DFT results

| crystal | symmetry | system | theory | remark | ΔH_f [eV atom⁻¹] |
|---|---|---|---|---|---|
| tetragonal RhNi₃CuAl₅ | P4mm, tetragonal | - | r²SCAN | - | -0.70 |
| hexagonal InB₃N₄ | P6̄m2, hexagonal | - | r2SCAN+rVV10 | doubtful: it includes the strain energy of another functional's geometry | 0.73 |
| tetragonal CsAgF₂ | P4/mmm, tetragonal | - | GGA-PBEsol | - | -1.55 |
| orthorhombic B₅Sb₃As₂ | Imm2, orthorhombic | - | PET-OMat-S (machine-learned potential) | - | 0.27 |
| SnMoS4 | P-3m1 | - | r2SCAN+rVV10 | doubtful: it includes the strain energy of another functional's geometry | -0.59 |
| cubic AsTe | F4̄3m, cubic | - | PET-OMAD-S (machine-learned potential) | - | 0.55 |
| orthorhombic Gd₂CdP₂ | Cmc2₁, orthorhombic | - | PBE+U | - | -0.90 |
| tetragonal LaCo₉Si₄ | I4/mcm, tetragonal | - | GGA-PBE | - | -0.48 |
| hexagonal Na₂Be₂AsSb | P6̄m2, hexagonal | - | PBE+D3(BJ) | - | -0.22 |
| rhombohedral ScLa₂AlO₆ | R3, rhombohedral | - | GGA-PBE | - | -3.15 |
| trigonal ordered In₀.₅Ga₀.₅Te | P3̄m1, trigonal | - | PET-OMAD-S+D3(BJ) (machine-learned potential) | - | -0.21 |
| CuPt-type GaAs₀.₅Sb₀.₅ | - | - | LAK | doubtful: it includes the strain energy of another functional's geometry | -0.35 |
| monoclinic ordered Sn₀.₇₅Ge₀.₂₅Te₂ | P2/m, monoclinic | - | rev-vdW-DF2 | - | -0.09 |
| TaNbFe4In2 | R-3m | - | GGA-PBE | doubtful | 0.00 |
| ordered CdSe₀.₅Te₀.₅ | - | two-dimensional crystal | RPBE | - | -0.34 |
| monoclinic ordered WSe₁.₂₅Te₀.₇₅ | Cm, monoclinic | - | GGA-PBEsol | doubtful: it includes the strain energy of another functional's geometry | -0.30 |